## Cu (Fm-3m), C-F pair (interstitial C and F on Cu's site), 108-site supercell, 2.61 Å apart, sharing no host neighbours, C beside 5 Cu
DFT (r2SCAN) results
distance of the fluorine atom from its nominal lattice position: 0.81 Å